Simulation summary

According to DFT (PBEsol), AuMgY2 (#123) has a resistivity times mean free path, ρλ (mean over directions) of 15.08 10⁻¹⁶ Ω m², a resistivity times mean free path, ρλ (in the basal plane) of 13.87 10⁻¹⁶ Ω m², a resistivity times mean free path, ρλ (along c) of 18.25 10⁻¹⁶ Ω m², a Poisson's ratio (Hill average) of 0.293, a longitudinal speed of sound in a polycrystal of 3.760 km/s and a transverse speed of sound in a polycrystal of 2.033 km/s.
According to DFT (PBEsol), MoRh2Zn (#123) has a resistivity times mean free path, ρλ (mean over directions) of 7.522 10⁻¹⁶ Ω m², a resistivity times mean free path, ρλ (in the basal plane) of 7.178 10⁻¹⁶ Ω m², a resistivity times mean free path, ρλ (along c) of 8.318 10⁻¹⁶ Ω m², a Poisson's ratio (Hill average) of 0.288, a longitudinal speed of sound in a polycrystal of 5.954 km/s and a transverse speed of sound in a polycrystal of 3.250 km/s.
According to DFT (PBEsol), BaCuZn2 (#166) has a resistivity times mean free path, ρλ (mean over directions) of 11.81 10⁻¹⁶ Ω m², a resistivity times mean free path, ρλ (in the basal plane) of 10.32 10⁻¹⁶ Ω m², a resistivity times mean free path, ρλ (along c) of 16.57 10⁻¹⁶ Ω m² and a Poisson's ratio (Hill average) of 0.347.
At the DFT (PBEsol) level, ScCu5 (F-43m) shows a resistivity times mean free path, ρλ (mean over directions) of 14.13 10⁻¹⁶ Ω m², a Poisson's ratio (Hill average) of 0.345, a longitudinal speed of sound in a polycrystal of 5.135 km/s, a transverse speed of sound in a polycrystal of 2.497 km/s and an elastic Debye temperature of 355.4 K.
At the r2SCAN meta-GGA level, B2 IrY (#221) shows a resistivity times mean free path, ρλ (mean over directions) of 22.48 10⁻¹⁶ Ω m².
According to r2SCAN meta-GGA, Cu2InRh3 (#123) (lattice fixed to that of Rh3Zn2In) has a resistivity times mean free path, ρλ (mean over directions) of 10.72 10⁻¹⁶ Ω m², a resistivity times mean free path, ρλ (in the basal plane) of 9.738 10⁻¹⁶ Ω m² and a resistivity times mean free path, ρλ (along c) of 13.41 10⁻¹⁶ Ω m².
At the r2SCAN meta-GGA level, AgMg3Ru2 (#123) shows a resistivity times mean free path, ρλ (mean over directions) of 14.25 10⁻¹⁶ Ω m², a resistivity times mean free path, ρλ (in the basal plane) of 14.37 10⁻¹⁶ Ω m² and a resistivity times mean free path, ρλ (along c) of 14.01 10⁻¹⁶ Ω m².
According to DFT (PBEsol), MoNbRhTa (#99) has a resistivity times mean free path, ρλ (mean over directions) of 9.256 10⁻¹⁶ Ω m², a resistivity times mean free path, ρλ (in the basal plane) of 8.999 10⁻¹⁶ Ω m², a resistivity times mean free path, ρλ (along c) of 9.818 10⁻¹⁶ Ω m², a Poisson's ratio (Hill average) of 0.347, a longitudinal speed of sound in a polycrystal of 5.351 km/s and a transverse speed of sound in a polycrystal of 2.588 km/s.